First-principles data

r²SCAN gives Sc2Pt2Zn3 [C2/m, #12] a width of hyperbolic range of 0.00 eV and a mean interband ε2 from 800 to 2500 nm of 42.

r²SCAN gives Y5Sc4In4 [I4/m, #87] a width of hyperbolic range of 0.00 eV and a mean interband ε2 from 800 to 2500 nm of 36.

r²SCAN gives Ta5Nb6Rh [Cmmm, #65] a width of hyperbolic range of 0.00 eV and a mean interband ε2 from 800 to 2500 nm of 52.

r²SCAN gives Cr2NiRh5 [I4/mmm, #139] a width of hyperbolic range of 0.00 eV and a mean interband ε2 from 800 to 2500 nm of 52.

r²SCAN gives Ba2Ir3PdSb4 [P-4m2, #115] a width of hyperbolic range of 0.00 eV and a mean interband ε2 from 800 to 2500 nm of 34.

r2SCAN+rVV10 predicts that Ba2Pt2Al [R-3m, #166] has a width of hyperbolic range of 0.00 eV and a mean interband ε2 from 800 to 2500 nm of 25.

r²SCAN predicts that Sc2TiCu [P4/mmm] has a width of hyperbolic range of 0.00 eV and a mean interband ε2 from 800 to 2500 nm of 36.

r²SCAN gives Ca2CuAg [P2_1/m, #11] a width of hyperbolic range of 0.00 eV and a mean interband ε2 from 800 to 2500 nm of 27.